Calculated properties

Formula, Space group, System, Theory, Remark, Result
amorphous InGaZnO_x (In/Ga/Zn molar ratio 2/1/3), -, nearest metal to an H on metal at an O vacancy holding two H (charge 0), LAK ΔSCF on r2SCAN geometries, not checked against measurements; a learned potential made the glass, "ΔEB(Zn 2p) relative to the Zn average in the defect-free film (mean of 6 sites where the atom is Zn) 0.25 eV; Zn 2p XPS binding-energy shift from the element's average in the defect-free film (lowest of 6 sites occupied by Zn) -0.20 eV; highest Zn 2p core-level shift among 6 Zn sites, relative to the mean Zn 2p binding energy of the defect-free film 1.04 eV; 1σ spread of the Zn 2p core-level binding-energy shift over 6 sites where that atom is Zn 0.51 eV"
amorphous InGaZnO_x (In/Ga/Zn molar ratio 1/3/6), -, "Zn atom (neighbours O at 1.93, 2.11, 2.14 and 2.48 Å; H at 1.64 Å; nearest metal Ga at 2.82 Å; 1.64 Å from the defect) at an O vacancy holding two H (charge 0; as two H on metals; the missing O was bonded to 3 In and 1 Zn; nearest metals Zn at 2.3 Å, In at 2.3 Å, In at 2.4 Å, In at 2.5 Å and In at 3.0 Å)", LAK ΔSCF on r2SCAN geometries, not checked against measurements; a learned potential made the glass, Zn 2p XPS binding energy shift vs. the mean over Zn atoms in the defect-free film 0.35 eV
amorphous Ga-Zn-O with Ga:Zn = 1:2, -, "Zn atom (with a share of the trapped electrons; neighbours O at 1.96, 1.99 and 2.07 Å; nearest metal Ga at 2.55 Å; 1.65 Å from the defect) at an O vacancy (charge 0; the missing O was bonded to 1 Ga and 3 Zn; nearest metals Ga at 1.4 Å, Zn at 1.6 Å, Zn at 2.2 Å, Zn at 2.3 Å and Zn at 3.2 Å)", r2SCAN ΔSCF, not checked against measurements; a learned potential made the glass, Zn 2p XPS binding energy shift vs. the mean over Zn atoms in the defect-free film -0.46 eV
amorphous InGaZnO_x (In/Ga/Zn molar ratio 1/1/4), -, "Zn atom (neighbours O at 1.85, 1.86 and 2.01 Å; nearest metal Zn at 2.86 Å; 2.15 Å from the defect) at an O vacancy (charge +2; the missing O was bonded to 1 In and 3 Zn; nearest metals Zn at 1.8 Å, Zn at 2.0 Å, Zn at 2.2 Å, In at 2.4 Å and Ga at 3.5 Å)", LAK ΔSCF on r2SCAN geometries, "not checked against measurements; a learned potential made the glass; without the cell's charged background, about 0.2 eV higher per unit of positive charge", Zn 2p XPS binding energy shift vs. the mean over Zn atoms in the defect-free film 0.65 eV
amorphous In-Zn oxide (In:Zn = 1:3), -, "Zn atom (neighbours O at 1.91, 2.00, 2.07 and 2.41 Å; H at 1.65 Å; nearest metal Zn at 2.86 Å; 1.65 Å from the defect) at an O vacancy with one H 3.7 Å away (charge -1; as H on metal; the missing O was bonded to 4 Zn; the metals nearest to the vacant site are Zn at 1.3 Å, Zn at 1.7 Å, Zn at 1.7 Å, Zn at 2.8 Å and In at 3.3 Å)", LAK ΔSCF on r2SCAN geometries, "not checked against measurements; a learned potential made the glass; it may ionize in a larger cell; metals trap two of the electrons, and in HSE06 such forms are almost never as stable as charge +1; includes a lasting rearrangement of the glass; without the cell's charged background, about 0.2 eV higher per unit of positive charge", Zn 2p XPS binding energy shift vs. the mean over Zn atoms in the defect-free film -0.30 eV
amorphous InGaZnO_x (In/Ga/Zn molar ratio 2/1/2), -, "Zn atom (neighbours O at 1.91, 1.93 and 2.05 Å; H at 1.70 Å; nearest metal Zn at 2.52 Å; 1.7 Å from the defect) at an O vacancy holding one H (charge +1; as H on metal; the missing O was bonded to 1 In and 3 Zn; nearest metals Zn at 1.9 Å, Zn at 2.3 Å, Zn at 2.5 Å, In at 2.8 Å and Zn at 3.8 Å)", r2SCAN ΔSCF, "not checked against measurements; a learned potential made the glass; without the cell's charged background, about 0.2 eV higher per unit of positive charge", Zn 2p XPS binding energy shift vs. the mean over Zn atoms in the defect-free film 0.36 eV
amorphous Ga-Zn-O with Ga:Zn = 1:1, -, "Zn atom (neighbours O at 1.92, 1.94 and 2.08 Å; H at 1.59 Å; nearest metal Zn at 2.83 Å; 1.59 Å from the defect) at interstitial H (charge -1; as H on metal; nearest metals Zn at 1.6 Å, Zn at 1.8 Å, Ga at 3.1 Å, Ga at 3.1 Å and Zn at 3.3 Å)", HSE06 ΔSCF on r2SCAN geometries, "not checked against measurements; a learned potential made the glass; usually not the lowest form at this charge; without the cell's charged background, about 0.2 eV higher per unit of positive charge", Zn 2p XPS binding energy shift vs. the mean over Zn atoms in the defect-free film -0.18 eV
amorphous Ga-Zn-O with Ga:Zn = 1:5, -, "Zn atom (neighbours O at 1.87, 1.93 and 1.96 Å; nearest metal Zn at 2.72 Å; 2.69 Å from the defect) at an O vacancy (charge +2; the missing O was bonded to 4 Zn; nearest metals Zn at 2.1 Å, Zn at 2.6 Å, Zn at 2.7 Å, Zn at 2.8 Å and Zn at 3.4 Å)", LAK ΔSCF on r2SCAN geometries, "not checked against measurements; a learned potential made the glass; without the cell's charged background, about 0.2 eV higher per unit of positive charge", Zn 2p XPS binding energy shift vs. the mean over Zn atoms in the defect-free film 0.85 eV
amorphous In-Zn-O with In:Zn = 2:1, -, "Zn atom (neighbours O at 1.83, 1.84 and 1.93 Å; nearest metal Zn at 3.13 Å; 2.41 Å from the defect) at an O vacancy (charge +2; the missing O was bonded to 1 In and 3 Zn; nearest metals Zn at 1.9 Å, Zn at 2.3 Å, Zn at 2.4 Å, In at 2.5 Å and In at 3.3 Å)", LAK ΔSCF on r2SCAN geometries, "not checked against measurements; a learned potential made the glass; without the cell's charged background, about 0.2 eV higher per unit of positive charge", Zn 2p XPS binding energy shift vs. the mean over Zn atoms in the defect-free film 0.47 eV
amorphous In-Zn-O with In:Zn = 1:2, -, "Zn atom (neighbours O at 1.94, 1.99 and 2.01 Å; H at 1.68 Å; nearest metal Zn at 2.94 Å; 1.68 Å from the defect) at an O vacancy holding two H (charge +2; as one H on metal and a hydroxyl; the missing O was bonded to 2 In and 2 Zn; nearest metals Zn at 1.9 Å, In at 2.4 Å, Zn at 2.7 Å, In at 2.7 Å and Zn at 3.1 Å)", r2SCAN ΔSCF, "not checked against measurements; a learned potential made the glass; without the cell's charged background, about 0.2 eV higher per unit of positive charge", Zn 2p XPS binding energy shift vs. the mean over Zn atoms in the defect-free film 0.44 eV
amorphous In-Zn-O with In:Zn = 1:5, -, "Zn atom (with a share of the trapped electrons; neighbours O at 2.00, 2.04 and 2.09 Å; nearest metal Zn at 2.60 Å; 4.53 Å from the defect) at interstitial H (charge -1; as a hydroxyl; nearest metals Zn at 2.5 Å, Zn at 2.5 Å, Zn at 2.5 Å, Zn at 2.6 Å and Zn at 3.1 Å)", HSE06 ΔSCF on r2SCAN geometries, "not checked against measurements; a learned potential made the glass; it may ionize in a larger cell; metals trap two of the electrons, and in HSE06 such forms are almost never as stable as charge +1; without the cell's charged background, about 0.2 eV higher per unit of positive charge", Zn 2p XPS binding energy shift vs. the mean over Zn atoms in the defect-free film -0.15 eV
amorphous InGaZnO_x (In/Ga/Zn molar ratio 3/1/2), -, "Zn atom (neighbours O at 2.00, 2.03, 2.07, 2.08 and 2.08 Å; nearest metal Zn at 2.95 Å; 2.66 Å from the defect) at interstitial H (charge +1; as a hydroxyl; nearest metals Zn at 2.4 Å, Zn at 2.5 Å, Zn at 2.7 Å, Zn at 2.8 Å and Ga at 3.1 Å)", LAK ΔSCF on r2SCAN geometries, "not checked against measurements; a learned potential made the glass; without the cell's charged background, about 0.2 eV higher per unit of positive charge", Zn 2p XPS binding energy shift vs. the mean over Zn atoms in the defect-free film -0.08 eV
amorphous InGaZnO_x (In/Ga/Zn molar ratio 5/1/6), -, "Zn atom (with a share of the trapped electrons; neighbours O at 1.95, 1.97 and 2.12 Å; nearest metal Zn at 2.60 Å; 1.74 Å from the defect) at an O vacancy (charge 0; the missing O was bonded to 4 Zn; nearest metals Zn at 1.5 Å, Zn at 1.6 Å, Zn at 1.7 Å, Zn at 2.9 Å and Zn at 3.2 Å)", r2SCAN ΔSCF, not checked against measurements; a learned potential made the glass, Zn 2p XPS binding energy shift vs. the mean over Zn atoms in the defect-free film -0.26 eV
low-density amorphous InGaZnO4 (5.53 g/cm³), -, metal with a share of the trapped electrons at an O vacancy holding one H (charge -1; with two electrons trapped on metals), LAK ΔSCF on r2SCAN geometries, "not checked against measurements; a learned potential made the glass; without the cell's charged background, about 0.2 eV higher per unit of positive charge; some sites may ionize in a larger cell; some sites aren't minima in HSE06; some sites include a lasting rearrangement of the glass; most sites are probably less stable than at charge +1", "ΔEB(Zn 2p) relative to the Zn average in the defect-free film (mean of 12 sites where the atom is Zn) -0.01 eV; Zn 2p XPS binding-energy shift from the element's average in the defect-free film (lowest of 12 sites occupied by Zn) -0.72 eV; highest Zn 2p core-level shift among 12 Zn sites, relative to the mean Zn 2p binding energy of the defect-free film 0.60 eV"
amorphous InGaZnO_x (In/Ga/Zn molar ratio 2/3/1), -, nearest metal to an H on metal at an O vacancy holding one H (charge -1; with two electrons trapped on metals), HSE06 ΔSCF on r2SCAN geometries, "not checked against measurements; a learned potential made the glass; without the cell's charged background, about 0.2 eV higher per unit of positive charge; some sites may ionize in a larger cell; some sites include a lasting rearrangement of the glass; most sites are probably less stable than at charge +1", "ΔEB(Zn 2p) relative to the Zn average in the defect-free film (mean of 4 sites where the atom is Zn) -0.07 eV; Zn 2p XPS binding-energy shift from the element's average in the defect-free film (lowest of 4 sites occupied by Zn) -0.53 eV; highest Zn 2p core-level shift among 4 Zn sites, relative to the mean Zn 2p binding energy of the defect-free film 0.27 eV"
amorphous HfO2 on amorphous InGa3Zn2O8, -, Zn atom (bonded to 4 O at 1.94 to 2.09 Å; 4.7 Å from the defect's centre; 0.5 Å into the amorphous InGa3Zn2O8 from the interface) at an O vacancy with added H (charge +3; 4.2 Å into the amorphous InGa3Zn2O8 from the interface) in a stack, HSE06 ΔSCF, atoms' shifts narrowly missed their lab check; one small model of the interface; includes a wider rearrangement of the stack; atoms move off their sites; the passivant doesn't stay bonded at the defect, Zn 2p CLS vs. mean BE inside defect-free a-InGa3Zn2O8 0.35 eV
amorphous InGaZnO_x (In/Ga/Zn molar ratio 3/1/1), -, "Zn atom (neighbours O at 2.00, 2.02, 2.05 and 2.11 Å; H at 1.72 Å; nearest metal In at 2.81 Å; 1.72 Å from the defect) at interstitial H (charge -1; as H on metal; nearest metals Zn at 1.7 Å, In at 1.8 Å, Zn at 2.8 Å, Ga at 3.1 Å and In at 3.2 Å)", LAK ΔSCF on r2SCAN geometries, "not checked against measurements; a learned potential made the glass; usually not the lowest form at this charge; without the cell's charged background, about 0.2 eV higher per unit of positive charge", Zn 2p XPS binding energy shift vs. the mean over Zn atoms in the defect-free film 0.11 eV
wurtzite AlN, P63mc, "V_N–Zn_Al, charge +2, atom: Zn with 3 N at 1.93 to 1.94 Å, part of the defect", HSE06 ΔSCF on r2SCAN geometries, "such values missed their lab check, which had only other elements", Zn 2p core-level shift with respect to Zn_Al in the -1 charge state 2.32 eV
amorphous InGaZnO_x (In/Ga/Zn molar ratio 1/2/1), -, "random atom, without defects", r2SCAN ΔSCF, not checked against measurements; a learned potential made the glass, "average Zn 2p binding energy shift of 16 sites with respect to the Zn average in the defect-free film -0.03 eV; shift in Zn 2p core-electron binding energy (ΔCEBE) from the Zn average of the film without defects, minimum of 16 sites -0.45 eV; Zn 2p core-level binding energy shift relative to the Zn average in the defect-free film (maximum over 16 sites) 0.62 eV; 1σ spread of the Zn 2p core-level binding-energy shift over 16 sites 0.28 eV; mean Zn 2p binding energy of the 12 sites bound to 4 O minus that of all Zn atoms in the defect-free film 0.01 eV; mean Zn 2p binding energy of the 3 sites bound to 5 O minus that of all Zn atoms in the defect-free film -0.24 eV"
amorphous InGaZnO_x (In/Ga/Zn molar ratio 10/1/1), -, "Zn atom (neighbours O at 1.89, 1.98, 1.99 and 1.99 Å; nearest metal In at 3.03 Å), quenched sample no. 7, free of defects", r2SCAN ΔSCF, not checked against measurements; a learned potential made the glass, Zn 2p XPS binding energy shift vs. the mean over Zn atoms in the defect-free film 0.33 eV
amorphous SiO2 on an amorphous InGaZnO4 substrate (structural model 2), -, Zn atom (bonded to 4 O at 1.90 to 2.09 Å; 3.2 Å from the defect's centre; 1.8 Å into the amorphous InGaZnO4 from the interface) at an O vacancy with added F (charge +1; 4.0 Å into the amorphous InGaZnO4 from the interface) in a stack, PBEsol ΔSCF on HSE06 geometries, atoms' shifts narrowly missed their lab check; one small model of the interface; includes a wider rearrangement of the stack; atoms move off their sites, "Zn 2p CLS vs. mean BE inside defect-free a-InGaZnO4 0.43 eV; Zn 2p binding energy shift due to initial-state effects, relative to the line averaged over the interior of the amorphous InGaZnO4 before the defect is introduced 0.27 eV; Zn 2p final-state shift, referenced to the mean peak position in the interior of the pristine amorphous InGaZnO4 0.16 eV"
amorphous In-Zn-O with In:Zn = 5:1, -, "Zn atom (neighbours O at 1.93, 2.01, 2.04, 2.16 and 2.26 Å; nearest metal Zn at 2.84 Å; 2.36 Å from the defect) at interstitial H (charge +1; as a hydroxyl; nearest metals Zn at 2.4 Å, In at 2.6 Å, Zn at 2.7 Å, In at 2.7 Å and In at 2.8 Å)", r2SCAN ΔSCF, "not checked against measurements; a learned potential made the glass; without the cell's charged background, about 0.2 eV higher per unit of positive charge", Zn 2p XPS binding energy shift vs. the mean over Zn atoms in the defect-free film 0.35 eV
a-HfO2-coated a-InGaZn4O7, -, Zn atom (bonded to 4 O at 1.95 to 2.12 Å; 2.0 Å from the defect's centre; 1.5 Å into the amorphous InGaZn4O7 from the interface) at an O vacancy (charge 0; 0.6 Å into the amorphous InGaZn4O7 from the interface) in a stack, r2SCAN ΔSCF on HSE06 geometries, atoms' shifts narrowly missed their lab check; one small model of the interface, Zn 2p CLS vs. mean BE inside defect-free a-InGaZn4O7 -0.48 eV
amorphous Ga-Zn-O with Ga:Zn = 2:1, -, "Zn atom (with a share of the trapped electrons; neighbours O at 1.98, 2.02 and 2.09 Å; nearest metal Ga at 2.37 Å; 3.27 Å from the defect) at interstitial H (charge -1; as a hydroxyl; nearest metals Ga at 2.4 Å, Ga at 2.4 Å, Ga at 2.6 Å, Ga at 2.9 Å and Ga at 3.0 Å)", r2SCAN ΔSCF, "not checked against measurements; a learned potential made the glass; metals trap two of the electrons; includes a lasting rearrangement of the glass; without the cell's charged background, about 0.2 eV higher per unit of positive charge", Zn 2p XPS binding energy shift vs. the mean over Zn atoms in the defect-free film -0.21 eV